Ti monovacancy in a-Ti35Al15N50, mean of the per-site values | PBEsol on r2SCAN geometries (remark: not checked against measurements; a learned potential made the glass; sites were chosen for an easy hop of the host's atom) | activation barrier for an adjacent Ti atom to fill the vacancy: 0.64 eV